Computed values

formula & symmetry & case & functional & remark & E − E(P$\bar{6}$m2 ordering) [meV/atom] \\
\hline
Mo$_{2}$SSe$_{3}$ & No. 164 & P-3m1 order with 20% unlike pairs & DFT-LDA & doubtful: it includes the strain energy of another functional's geometry & -0.864 \\